First-principles data

DD-PBE0 on HSE06 geometries run on α-Al2O3 (R-3c), Ca on Al's site next to interstitial H, charge +1, spin 1/2, about C1 symmetry, nucleus: Al with 6 O at 1.85 to 1.98 Å, 1.87 Å from the atom with the most spin finished: ²⁷Al quadrupolar coupling constant = -1.38 MHz, local spin population from Voronoi analysis = -0.005 electrons